{"compound": "Ta4Pd3Te16", "space_group": "C2/m", "system": "(401) surface", "method": "r2SCAN+rVV10", "surface energy γ [J m⁻²]": 0.26}
{"compound": "Rb2AgIn7", "space_group": "P4mm", "system": "(100) surface plane", "method": "DFT-r2SCAN", "surface energy γ [J m⁻²]": 0.44}
{"compound": "Sr3SnH2", "space_group": "Cmcm", "system": "(110) surface plane", "method": "DFT-r2SCAN", "surface energy γ [J m⁻²]": 0.71}
{"compound": "YbAu3", "space_group": "Pmmn", "system": "(011) surface plane", "method": "r2SCAN+rVV10", "surface energy γ [J m⁻²]": 1.25}